Simulation summary

AlCCo2La2 (space group Immm, no. 71)
functional: r²SCAN
44 component of the elastic stiffness tensor in Voigt notation: 10.7 GPa
55 component of the elastic stiffness tensor in Voigt notation: 24.4 GPa
66 component of the elastic stiffness tensor in Voigt notation: 39.4 GPa

GeRh6Ti5 (space group P2/m, no. 10)
functional: r²SCAN
46 component of the elastic stiffness tensor in Voigt notation: 21.4 GPa

MgZn8 (space group I4/mmm, no. 139)
functional: r²SCAN
11 component of the elastic stiffness tensor in Voigt notation: 89.4 GPa
12 component of the elastic stiffness tensor in Voigt notation: 86.0 GPa
13 component of the elastic stiffness tensor in Voigt notation: 60.8 GPa
33 component of the elastic stiffness tensor in Voigt notation: 120 GPa
44 component of the elastic stiffness tensor in Voigt notation: 11.5 GPa
66 component of the elastic stiffness tensor in Voigt notation: 33.1 GPa

Mn3O7Zn (space group R-3, no. 148)
functional: r2SCAN+U
15 component of the elastic stiffness tensor in Voigt notation: 2.9 GPa

Au5Cu4Ta (space group P4/mmm, no. 123)
functional: r²SCAN
11 component of the elastic stiffness tensor in Voigt notation: 200 GPa
12 component of the elastic stiffness tensor in Voigt notation: 144 GPa
13 component of the elastic stiffness tensor in Voigt notation: 158 GPa
33 component of the elastic stiffness tensor in Voigt notation: 176 GPa
44 component of the elastic stiffness tensor in Voigt notation: 81.1 GPa
66 component of the elastic stiffness tensor in Voigt notation: 50.5 GPa

CsBi2CuS4 (space group Cmc21)
functional: r2SCAN+rVV10
44 component of the elastic stiffness tensor in Voigt notation: 14.1 GPa
55 component of the elastic stiffness tensor in Voigt notation: 20.6 GPa
66 component of the elastic stiffness tensor in Voigt notation: 33.6 GPa

C5H5N6NaO (space group P2_1/c, no. 14)
functional: r2SCAN+rVV10
44 component of the elastic stiffness tensor in Voigt notation: 2.6 GPa
55 component of the elastic stiffness tensor in Voigt notation: 4.5 GPa
66 component of the elastic stiffness tensor in Voigt notation: 11.5 GPa
15 component of the elastic stiffness tensor in Voigt notation: 2.0 GPa
25 component of the elastic stiffness tensor in Voigt notation: 0.6 GPa
35 component of the elastic stiffness tensor in Voigt notation: -0.9 GPa

Ba6PdAgAu2 (space group R3)
functional: r²SCAN
15 component of the elastic stiffness tensor in Voigt notation: -1.1 GPa

C8H10K2N2Zn (space group C2/c, no. 15)
functional: r2SCAN+rVV10
46 component of the elastic stiffness tensor in Voigt notation: 1.2 GPa

Ge2Na2O7Zr (space group P-1, no. 2)
functional: r²SCAN
45 component of the elastic stiffness tensor in Voigt notation: 5.5 GPa
46 component of the elastic stiffness tensor in Voigt notation: 17.7 GPa
56 component of the elastic stiffness tensor in Voigt notation: -10.0 GPa

LaRuZn11 (space group C2/m, no. 12)
functional: r²SCAN
11 component of the elastic stiffness tensor in Voigt notation: 164 GPa
12 component of the elastic stiffness tensor in Voigt notation: 60.3 GPa
13 component of the elastic stiffness tensor in Voigt notation: 61.0 GPa
22 component of the elastic stiffness tensor in Voigt notation: 161 GPa
23 component of the elastic stiffness tensor in Voigt notation: 74.7 GPa
33 component of the elastic stiffness tensor in Voigt notation: 149 GPa

IrS4Sb (space group C2/m, no. 12)
functional: r2SCAN+rVV10
11 component of the elastic stiffness tensor in Voigt notation: 45.2 GPa
12 component of the elastic stiffness tensor in Voigt notation: 16.7 GPa
13 component of the elastic stiffness tensor in Voigt notation: 41.2 GPa
22 component of the elastic stiffness tensor in Voigt notation: 186 GPa
23 component of the elastic stiffness tensor in Voigt notation: 43.1 GPa
33 component of the elastic stiffness tensor in Voigt notation: 126 GPa